Calculated properties

r2SCAN run on HfRhNiZn (space group I-4m2), (100) surface, 10.1 Å film finished: work function = 4.30 eV
r2SCAN run on ordered In0.8Ga0.2As0.4Sb0.6(100) slab (space group Imm2), 8.9-Å-thick slab finished: electron affinity = 3.92 eV